{"formula": "SiO2 (amorphous, Si-CH3 coverage 4.1 nm⁻²)", "case": "C atom (in C3H6O; bonded to O and 2 C, and to C of the surface) of reacted acetone (turned into C4H9O (with CH3 from the slab, on Si)), coverage 0.69 per nm²", "xc": "r2SCAN on r2SCAN+rVV10 geometries", "remark": "one small patch, and a learned potential made the glass; other products may be lower", "ground-state Bader charge of C [e]": 0.54, "net Bader charge of the core-ionized carbon atom, core-hole charge included [e]": -0.54, "screening electrons gained by the adsorbate with the core hole (Bader count, which overstates charge transfer)": 0.62}
{"formula": "Ru(0001), with a full layer of H in fcc hollows", "case": "C atom (bonded to 3 H and C; one of 2 alike) of intact adsorbed 3-hexyne, coverage 0.99 per nm²", "xc": "r2SCAN on r2SCAN+rVV10 geometries", "remark": "at best metastable, as a reacted form is lower; a bond of the surface opens", "ground-state Bader charge of C [e]": 0.03, "net Bader charge of the core-ionized carbon atom, core-hole charge included [e]": -1.10, "screening electrons gained by the adsorbate with the core hole (Bader count, which overstates charge transfer)": 0.43}
{"formula": "clean α-Al2O3(0001) slab", "case": "C atom (bonded to N and 2 C; C-N 1.35 Å, C-C 1.40 to 1.41 Å) of intact adsorbed benzotriazole, coverage 0.73 per nm²", "xc": "r2SCAN on r2SCAN+rVV10 geometries", "ground-state Bader charge of C [e]": 0.31, "net Bader charge of the core-ionized carbon atom, core-hole charge included [e]": -0.77, "screening electrons gained by the adsorbate with the core hole (Bader count, which overstates charge transfer)": 0.10}
{"formula": "gaseous 2,4-dimethyl-1,3-pentadiene (Hdmpd)", "case": "C atom (bonded to 3 C; the lower in binding energy of 2 such), isolated molecule", "xc": "r2SCAN on r2SCAN+rVV10 geometries", "ground-state Bader charge of C [e]": 0.07, "net Bader charge of the core-ionized carbon atom, core-hole charge included [e]": -1.18}
{"formula": "pristine RuAl(110)", "case": "C atom (bonded to O and Co, and to 2 Ru and Al of the surface; one of 3 alike) of intact adsorbed dicobalt hexacarbonyl tert-butylacetylene, coverage 1.00 per nm²", "xc": "r2SCAN on r2SCAN+rVV10 geometries", "remark": "at best metastable, as a reacted form is lower", "ground-state Bader charge of C [e]": 0.27, "net Bader charge of the core-ionized carbon atom, core-hole charge included [e]": -0.36, "screening electrons gained by the adsorbate with the core hole (Bader count, which overstates charge transfer)": 1.04, "spread of the C 1s initial-state shifts across like atoms (highest minus lowest) [eV]": 0.06}
{"formula": "amorphous HfO2 with 6.7 OH per nm²", "case": "C atom (bonded to 3 H and C) of intact adsorbed HexSH, coverage 0.84 per nm²", "xc": "r2SCAN on r2SCAN+rVV10 geometries", "remark": "one small patch, and a learned potential made the glass", "ground-state Bader charge of C [e]": -0.04, "net Bader charge of the core-ionized carbon atom, core-hole charge included [e]": -1.10, "screening electrons gained by the adsorbate with the core hole (Bader count, which overstates charge transfer)": 0.07}
{"formula": "β-Si3N4(0001) (6.0 NH2/nm², 6.0 NH/nm²)", "case": "C atom (in C5MoO5; bonded to O and Mo; C-O 1.15 Å, C-Mo 1.97 Å) of the adsorbed product of the step Mo(CO)6 → Mo(CO)5* + CO, coverage 0.67 per nm²", "xc": "r2SCAN on r2SCAN+rVV10 geometries", "remark": "the product may have lower forms", "ground-state Bader charge of C [e]": 0.84, "net Bader charge of the core-ionized carbon atom, core-hole charge included [e]": 0.26, "screening electrons gained by the adsorbate with the core hole (Bader count, which overstates charge transfer)": 0.13}
{"formula": "bare hexagonal La2O3(0001) surface", "case": "C atom (in CH3O; bonded to 3 H and O, and to La of the surface) of reacted MeOH (split into CH3O (on La) and H (on La and O)), coverage 0.83 per nm²", "xc": "r2SCAN on r2SCAN+rVV10 geometries", "remark": "other products may be lower", "ground-state Bader charge of C [e]": 0.58}
{"formula": "pristine molybdenum (110) substrate", "case": "C atom (in C8H13Pt; bonded to 3 H and Pt) of the adsorbed product of the step Pt(MeCp)Me3 → Pt(MeCp)Me2* + Me*, coverage 0.89 per nm²", "xc": "r2SCAN on r2SCAN+rVV10 geometries", "remark": "the product may have lower forms", "ground-state Bader charge of C [e]": -0.14}
{"formula": "4H-SiC", "sg": "P63mc", "case": "interstitial C next to interstitial H, 4H polytype, charge +1, on the C site with 4 Si at 1.88 to 1.90 Å, atom: C with 1 C at 1.34 Å and 2 Si at 1.81 to 1.84 Å, bonded to the defect's own C", "xc": "r2SCAN", "ground-state Bader charge of C [e]": -1.31}
{"formula": "bare Ir(111)", "case": "C atom (bonded to 3 H and N; one of 8 alike) of intact adsorbed Zr(NMe2)4, coverage 0.98 per nm²", "xc": "r2SCAN on r2SCAN+rVV10 geometries", "ground-state Bader charge of C [e]": 0.33, "net Bader charge of the core-ionized carbon atom, core-hole charge included [e]": -0.79, "screening electrons gained by the adsorbate with the core hole (Bader count, which overstates charge transfer)": 0.56, "spread of the C 1s initial-state shifts across like atoms (highest minus lowest) [eV]": 0.42}
{"formula": "bare NiAl(110)", "case": "C atom (bonded to 2 O, and to Ni of the surface) of intact adsorbed CO2, coverage 1.08 per nm²", "xc": "r2SCAN on r2SCAN+rVV10 geometries", "remark": "at best metastable, as a reacted form is lower", "ground-state Bader charge of C [e]": 1.22, "net Bader charge of the core-ionized carbon atom, core-hole charge included [e]": 0.24, "screening electrons gained by the adsorbate with the core hole (Bader count, which overstates charge transfer)": 0.96}
{"formula": "H–Si(100)(2×1) with one Si–H bond per dimer atom", "case": "C atom (in CH3O2; bonded to 2 H and 2 O) of reacted HCOOH (turned into CH3O2 (with H from the slab, on Si)), coverage 0.85 per nm²", "xc": "r2SCAN on r2SCAN+rVV10 geometries", "remark": "other products may be lower", "ground-state Bader charge of C [e]": 1.08, "net Bader charge of the core-ionized carbon atom, core-hole charge included [e]": -0.06, "screening electrons gained by the adsorbate with the core hole (Bader count, which overstates charge transfer)": 0.19}
{"formula": "pristine platinum (111) substrate", "case": "C atom (in C8H10O2Ru; bonded to 3 C and Ru; one of 2 alike) of the adsorbed product of the step Ru(dmbd)(CO)3 → Ru(dmbd)(CO)2* + CO* (dmbd = 2,3-dimethylbutadiene), coverage 0.94 per nm²", "xc": "r2SCAN on r2SCAN+rVV10 geometries", "remark": "the program warned about the relaxation's electronic state; the product may have lower forms", "ground-state Bader charge of C [e]": -0.12, "spread of the C 1s initial-state shifts across like atoms (highest minus lowest) [eV]": 0.09}
{"formula": "pristine tungsten (110) substrate", "case": "C atom (bonded to 3 H and C; C-C 1.51 Å) of intact adsorbed acetone, coverage 0.88 per nm²", "xc": "r2SCAN on r2SCAN+rVV10 geometries", "ground-state Bader charge of C [e]": 0.01, "net Bader charge of the core-ionized carbon atom, core-hole charge included [e]": -1.10, "screening electrons gained by the adsorbate with the core hole (Bader count, which overstates charge transfer)": 0.46}
{"formula": "(111)-oriented TiN with O on every N site of the next growth layer and H attached to one of every three such O atoms", "case": "C atom (bonded to 3 H and C; one of 3 alike) of intact adsorbed GaEt3, coverage 1.08 per nm²", "xc": "r2SCAN on r2SCAN+rVV10 geometries", "remark": "an idealized termination; the hole is probably overscreened in this small cell", "net Bader charge of the core-ionized carbon atom, core-hole charge included [e]": -1.08, "screening electrons gained by the adsorbate with the core hole (Bader count, which overstates charge transfer)": 0.21}